Calculated properties

neutral Pd atom interacting with a neutral Cd atom in vacuum, lowest-energy spin-unrestricted solution found
functional: scalar-relativistic r2SCAN
expectation value of S² (2.4 Å apart): 0.00

neutral C atom interacting with a neutral Sr atom in vacuum, lowest-energy spin-unrestricted solution found
functional: scalar-relativistic r2SCAN
expectation value of S² (1.5 Å apart): 0.00
expectation value of S² (1.6 Å apart): 0.00
expectation value of S² (1.8 Å apart): 2.01
expectation value of S² (2 Å apart): 6.00